DFT results

Calculations on a Nb atom (bonded to 5 Cl, and to O of the surface) of intact adsorbed NbCl5 on Si(100)-(2×1), with one OH and one H on each dimer, and every OH on the same side of the row (coverage 0.85 per nm²) with HSE06 ΔSCF on r²SCAN+rVV10 geometries (remark: its lab check passed, but had no case like this; the surface is metastable, as it has a lower form; its calibration, in a metal, may not carry over; less sure, as electrons probably drifted into a level that the hole pulls down; less sure for a transition metal in a compound) yield a Nb 3d5/2 binding energy (referenced to the vacuum level of the adsorbate-free surface, calibrated to one measured line) of 211.53 eV.
With HSE06 ΔSCF on r²SCAN+rVV10 geometries, we obtain for a Nb atom (in F3Nb; bonded to 3 F, and to 3 O of the surface) of the adsorbed product of the step O-H* + O-NbF4* → (O)2NbF3* + HF (earlier: NbF5 monomer binds at O-H and loses F as HF) on non-crystalline SiO<sub>2</sub> carrying 4.1 OH per nm² of surface (adsorbed at a surface density of 0.69 × 10¹⁴ per cm²) (remark: its lab check passed, but had no case like this; one small patch, and a learned potential made the glass; the surface is metastable, as it has a lower form; its calibration, in a metal, may not carry over; the product may have lower forms; less sure, as electrons probably drifted into a level that the hole pulls down; less sure for a transition metal in a compound) a Nb 3d5/2 binding energy (referenced to the vacuum level of the adsorbate-free surface, calibrated to one measured line) of 215.05 eV.
Calculations on a Nb atom (bonded to 5 F, and to Cu of the surface) of intact adsorbed NbF5 on bare Cu(111) surface (adsorbed at a surface density of 1.14 × 10¹⁴ per cm²) with PBEsol ΔSCF on r²SCAN+rVV10 geometries (remark: its lab check passed, but had no case like this; its calibration, in a metal, may not carry over; less sure for a transition metal in a compound) yield a Nb 3d5/2 BE (vs. E<sub>F</sub>, one-point calibration to experiment) of 206.81 eV.